Computed values

With r2SCAN+U, we obtain for WIn3O6 (R3, #146) a bulk modulus K of 174 GPa.
Calculations on Ni2Zn2H (Cmce) with r2SCAN meta-GGA yield a bulk modulus K of 152 GPa.
Calculations on Hf11N12 (R-3m, #166) with r2SCAN meta-GGA yield a bulk modulus K of 256 GPa.
Calculations on SnPtO4 (Pmc2_1, #26) with r2SCAN meta-GGA yield a bulk modulus K of 94 GPa.
With r2SCAN meta-GGA, we obtain for CuPtTa (Ama2, #40) a bulk modulus K of 234 GPa.
Calculations on Co12Mn2P7 (R-3, #148) with r2SCAN meta-GGA yield a bulk modulus K of 218 GPa.
Calculations on Ru2Co (P-3m1, #164) with r2SCAN meta-GGA yield a bulk modulus K of 284 GPa.
With r2SCAN meta-GGA, we obtain for Mn3N (Amm2, #38) a bulk modulus K of 102 GPa.